Computed values

DFT (r2SCAN) predicts that Cl replacing Br (Cl(Br)) in Cs2PbGeBr6 (space group I4/mmm) (1/18 substitution) has a substitution energy E_sub of -0.29 eV. PBEsol+D3 gives BaAg2SnTeS2Se (space group P1) (remark: doubtful: it includes the strain energy of another functional's geometry) an E_form of -0.71 eV per atom. DFT (r2SCAN) gives La3Al2Sn2(010) (space group Immm) (slab thickness = 6.8 Å) a calculated bandgap energy of 0.00 eV. HSE06+D3 gives BiTeSeCl4 (space group P-1) a density of 4.022 g/cm^3, an average distance from each atom to its closest neighbor of 2.607 Å, a unit-cell edge length a of 7.248 Å, a unit cell dimension b of 7.456 Å, a lattice parameter c of 8.779 Å and a mean bond length at the Te site for 2-fold coordination of 2.483 Å.